## intermediate in the aqueous cleavage of the Ge-Ge bond of GeH2(GeH3)-GeH3 (a cluster model of germanium) by H3PO4, 3 further explicit waters, etchant at 1 mol/L, direct path with no adduct; at this point: with the bond broken and a new group on the center
ωB97M-V/SMD//B3LYP-D4 results
charge of the central Ge in Knizia's intrinsic atomic orbital scheme: 0.69 e
charge of the departing Ge atom in the intrinsic atomic orbital basis: -0.30 e
Wiberg bond index (WBI) for the new Ge-O bond: 0.61

## second intermediate in the aqueous cleavage of the Ge-Ge bond of GeH2(OH)-GeH3 (a cluster model of germanium) by HF, 3 further explicit waters, etchant at 1 mol/L, associative path; at this point: with the bond broken and a new group on the center
ωB97M-V/SMD//B3LYP-D4 results
charge of the central Ge in Knizia's intrinsic atomic orbital scheme: 1.27 e
charge of the departing Ge atom in the intrinsic atomic orbital basis: -0.37 e
Wiberg bond index (WBI) for the new Ge-F bond: 0.60

## the third transition state in the aqueous cleavage of the Ge-Si bond of Ge(SiH3)(OH)2-SiH3 (a cluster model of SiGe) by F⁻ with NH4⁺, 3 further explicit waters, etchant at 1 mol/L, its parts already together, associative path; at this point: 2 H transfers
ωB97M-V/SMD//B3LYP-D4 results
charge of the central Ge in Knizia's intrinsic atomic orbital scheme: 1.37 e
charge of the departing Si atom in the intrinsic atomic orbital basis: 0.03 e

## the intermediate in the aqueous cleavage of the Ge-Si bond of GeH(GeH3)(SiH3)-SiH3 (a cluster model of SiGe) by OH⁻, 3 further explicit waters, etchant at 1 mol/L, direct path with no adduct; at this point: with the bond broken and a new group on the center
ωB97M-V/SMD//B3LYP-D4 results
charge of the central Ge in Knizia's intrinsic atomic orbital scheme: 0.49 e
charge of the departing Si atom in the intrinsic atomic orbital basis: -0.28 e
Wiberg bond index (WBI) for the new Ge-O bond: 0.71

## fourth transition state in the aqueous oxidation of the Ge-Ge bond of GeF3-GeH3 (a cluster model of germanium) by peracetic acid, 3 further explicit waters, etchant at 1 mol/L, multistep oxidation; at this point: Ge-O forms, Ge-O breaks, O-O breaks and H transfer
ωB97M-V/SMD//B3LYP-D4 results
charge of the central Ge in Knizia's intrinsic atomic orbital scheme: 1.10 e
charge of the departing Ge atom in the intrinsic atomic orbital basis: 0.79 e
Wiberg bond index (WBI) for the incipient Ge–O bond: 0.34

## intermediate in the aqueous cleavage of the Ge-Si bond of Ge(SiH3)(OH)2-SiH3 (a cluster model of SiGe) by two HF, 3 further explicit waters, etchant at 1 mol/L, its parts already together, direct path with no adduct; at this point: with the bond broken and a new group on the center
ωB97M-V/SMD//B3LYP-D4 results
charge of the central Ge in Knizia's intrinsic atomic orbital scheme: 1.38 e
charge of the departing Si atom in the intrinsic atomic orbital basis: -0.24 e
Wiberg bond index (WBI) for the new Ge-F bond: 0.61

## intermediate in the aqueous cleavage of the Ge-Ge bond of GeH3-GeH3 (a cluster model of germanium) by water, 3 further explicit waters, in pure water, direct path with no adduct; at this point: with the bond broken and a new group on the center
ωB97M-V/SMD//B3LYP-D4 results
charge of the central Ge in Knizia's intrinsic atomic orbital scheme: 0.82 e
charge of the departing Ge atom in the intrinsic atomic orbital basis: -0.25 e
Wiberg bond index (WBI) for the new Ge-O bond: 0.62